DFT results

[LDA] Pb2CdTe3 (I4/mmm), on the lattice of Hg2CdTe3: N(E) within ~0.2 eV of EF = 0.218 states/eV per atom
[r2SCAN] cubic perovskite NbSrO3 (Pm-3m, No. 221), under biaxial strain of +1.6% in the (111) plane, other dimensions fixed: mean nearest-neighbor separation = 2.207 Å, distance from strontium to the closest atom in its first coordination shell = 2.871 Å, distance from Sr to its farthest first-shell neighbor = 2.901 Å
[MACE-MPA-0 (machine-learned potential)] InSc2Te (R-3m, No. 166) (remark: without LO-TO splitting): maximum zone-center phonon frequency (no LO-TO splitting) = 202 cm⁻¹
[PBEsol] PbLi2Si (F-43m, No. 216): N(E) within ~0.2 eV of EF = 0.350 states/eV per atom, ⟨vF⟩ = 5.966 10⁵ m/s
[HSE06+D3] phosphoryl tribromide (POBr3) (Pmn21, No. 31) (remark: doubtful): mh* (harmonic average over directions) = 2.208 m₀
[HSE06] BeMnTe2 (I-42d) (remark: not the ground state): calculated energy band gap = 1.74 eV
[GW (G₀W₀@r2SCAN)] ordered SnSe0.5Te0.5, nanosheet: fraction of incident light absorbed by the unsupported film at 589 nm = 32.47 %, fraction of incident light absorbed by the unsupported film at 193 nm = 8.999 %
[GW (G₀W₀@HSE06)] GeH8 (I-4m2, No. 119), at a pressure of 1 GPa: calculated minimum direct energy gap = 10.45 eV
[HSE06] Ga2CaSe2Te2 (Cccm, No. 66), +2.4% equibiaxial strain in (001): cell volume per atom = 29.9 Å^3/atom
[SevenNet-l3i5 (machine-learned potential)] FeMo4Cr5 (P4/mmm, No. 123): E_f = 0.05 eV per atom
[CHGNet 0.3.0 (machine-learned potential)] USSe (Pnma, No. 62): cell volume per atom = 21.7 Å^3/atom
[PET-MAD-S 1.6 (machine-learned potential)] ordered Sc3As2Te0.5S0.5 (C2/m, No. 12), under uniaxial strain of -2% in the [001] direction: cell volume per atom = 20.6 Å^3/atom